DFT results

formula  space group  method  ⁷Li NQR frequency [MHz]  quadrupole coupling constant CQ of ⁷Li [MHz]
AuLi5N2  C2/m  r²SCAN  0.292  0.583
LiCa4N2F3  C2/m  r²SCAN  0.364  0.729
BeLiN  P21/c  r²SCAN  0.071  0.139
MoLiN2  R3m  r²SCAN  0.019  0.037